Calculated properties

| formula | space group | system | observed | theory | remark | theoretical bandgap energy [eV] |
|---|---|---|---|---|---|---|
| K2NaI2Br | Immm, no. 71 | - | - | DD-PBE0 | - | 6.37 |
| InAlPAs | P3m1, no. 156 | - | - | N12 | - | 1.47 |
| Co2CuIn | P4/mmm, no. 123 | - | - | PBEsol | doubtful: it relaxed to a cell whose proportions differ from the given one's by over 8% | 0.00 |
| CoNiSi2 | P4mm | - | - | PBEsol | - | 0.00 |
| FeCo5Al3Si3 | Imm2, no. 44 | - | - | TM | - | 0.00 |
| Ti5CN4 | P-6m2 | - | - | HSE06 | - | 0.00 |
| InGa2AlSb2As2 | Cm | - | - | LDA | - | 0.00 |
| rock-salt CdS | Fm-3m | +1.5% uniaxial strain along [001] | unstrained CdS (P63mc): band gap 2.42 eV (bulk) | DD-RSH-CAM | - | 1.47 |